DFT results

Within a collision-limit estimate on r²SCAN-D4//PBE0-D3(BJ), the gas-phase reaction Bi(NMe2)2 → Bi(NMe2) + NMe2 (remark: not checked against measurements; a ground state's spin is unsure) is found to have a log10 of the upper limit to the high-pressure-limit rate constant (s⁻¹) at 200 °C of 6.5, a log10 of the upper limit to the high-pressure-limit rate constant (s⁻¹) at 300 °C of 8.8 and a log10 of the upper limit to the high-pressure-limit rate constant (s⁻¹) at 400 °C of 10.4. Within a collision-limit estimate on PBE0-D3(BJ), the gas-phase reaction [Ca(OiPr)2]2 → 2 Ca(OiPr)2 (remark: not checked against measurements) is found to have a log10 of the upper limit to the high-pressure-limit rate constant (s⁻¹) at 200 °C of -5.4, a log10 of the upper limit to the high-pressure-limit rate constant (s⁻¹) at 300 °C of -0.5 and a log10 of the upper limit to the high-pressure-limit rate constant (s⁻¹) at 400 °C of 2.8. Within a collision-limit estimate on CCSD(T)//PBE0-D3(BJ), the gas-phase reaction V(NtBu)F3 → V(NtBu)F2 + F (remark: not checked against measurements) is found to have a log10 of the upper limit to the high-pressure-limit rate constant (s⁻¹) at 200 °C of -36.3, a log10 of the upper limit to the high-pressure-limit rate constant (s⁻¹) at 300 °C of -26.8 and a log10 of the upper limit to the high-pressure-limit rate constant (s⁻¹) at 400 °C of -20.1. the gas-phase reaction TeMe2 → TeMe + Me was studied in a collision-limit estimate on PBE0-D3(BJ) (remark: not checked against measurements; spin-orbit coupling is treated only roughly), where its log10 of the upper limit to the high-pressure-limit rate constant (s⁻¹) at 200 °C equals -6.4, its log10 of the upper limit to the high-pressure-limit rate constant (s⁻¹) at 300 °C equals -2.2 and its log10 of the upper limit to the high-pressure-limit rate constant (s⁻¹) at 400 °C equals 0.7.